Simulation summary

## initially adsorbate-free Cu(111) slab with O added at an areal density of 13.7 nm⁻², recoil ejection of Cu from the surface, Cu launched straight out along the surface normal, E_recoil = 7.974 eV, 4×Cu-Cu + 2×Cu-O bonds, 0.93 Å under the highest atom, A = 0.66 nm², T = 0 K, one run
r2SCAN molecular dynamics results
maximum attractive force on the departing Cu atom: 2.73 eV/Å
displacement of Cu along the outward surface normal at the maximum restoring force: 0.50 Å
polar ejection angle θ as the Cu clears the surface: 40 deg
parallel kinetic energy E_∥ of Cu on clearing the surface: 0.61 eV
slab kinetic energy at the moment of Cu escape: 0.79 eV
maximum displacement magnitude among slab atoms when the Cu recoil has just cleared the surface: 0.59 Å